First-principles data

Q: What does PET-MAD-S 1.6 (machine-learned potential) give for As incorporated on the Te sublattice in Sb₂Se₂Te (R3m) (on 1 of 7 sublattice sites) (remark: doubtful: it includes the strain energy of another functional's geometry)?
A: The substitution energy is 0.37 eV.

Task: estimate the r²SCAN result for In incorporated on the Cd sublattice in ordered CdTe₀.₅Se₀.₅ (P4̄m2) (on 1 of 16 sublattice sites) (remark: doubtful).
Answer: substitution energy 0.84 eV